First-principles data

DFT-r2SCAN predicts that BeZnTe₂(010) surface in Cm, monoclinic (slab thickness = 4.1 Å) has an electron affinity of 2.73 eV. DFT-HSE06 gives BeP₂(001) surface in P2₁/c, monoclinic (slab thickness = 3.4 Å) an electron affinity of 4.41 eV. r2SCAN+rVV10 predicts that the (010) surface of La2NiPtO6 in P21/c (11.3 Å film) has an electron affinity of 5.16 eV. DFT-PBEsol gives Sc₃AsTe₃(010) surface in P2₁/m, monoclinic (slab thickness = 3.9 Å) an electron affinity of 4.42 eV. SCAN predicts that alpha-Li₂O(110) surface (slab thickness = 4.9 Å) has an electron affinity of 1.49 eV. r2SCAN+rVV10 predicts that an ultrathin sheet of Hf₂S₃Se in P2₁/m, monoclinic (1-layer) has an electron affinity of 5.09 eV. DFT (LDA) gives a selenium atom occupying a tellurium lattice site in a sheet of WTe₂ (doped with 12.5% selenium) (remark: doubtful) an electron affinity of 3.96 eV. DFT-r2SCAN predicts that MgZn₂N₂(10-11) surface in P-3m1, trigonal (slab thickness = 7.7 Å) has an electron affinity of 3.32 eV. DFT-r2SCAN predicts that Ge₂STe(100) surface in P2₁/m, monoclinic (slab thickness = 17.3 Å) has an electron affinity of 3.57 eV. WC gives scheelite-type CaMoO₄(001) surface in I4₁/a, tetragonal (slab thickness = 11.3 Å) an electron affinity of 4.05 eV. HISS gives the (100) surface of Cs2SnBrI3 in Immm (5.8 Å film) an electron affinity of 2.81 eV. HSE03 gives the (010) surface of R-Nb2O5 in C2/m (3.8 Å film) an electron affinity of 3.58 eV. Experimentally, Nb2O5 (phase not stated) has an electron affinity of 4.33 eV.